Simulation summary

AuCrS2 (R-3m, #166) by PBE → magnetic moment 0.00 μB/atom